r2SCAN meta-GGA gives a near-interface V_C at the polar faces of 4H-SiC under nitrided SiO$_{2}$ (3.2 Å into the 4H-SiC from interface 2, the C face, (000-1), of 4H-SiC against nitrided SiO2, at a site bonded to 4 Si) (remark: one site in one model; one charge is only metastable; includes a wider rearrangement of the stack; involves a charge that breaks a bond of the interface's own; the same calculation in HSE06 missed its lab check) a transition level above valence band of 4H-SiC (-1/-2) of 2.74 eV.